DFT results

Compound & Symmetry & Method & Distance between the nearest manganese and fluorine atoms [Å] & Distance between the nearest copper and fluorine atoms [Å] & Distance between the nearest silver and fluorine atoms [Å] \\
\hline
Ag2CuMnF8 & C2 & r2SCAN+U & 1.86 & 1.92 & 2.11 \\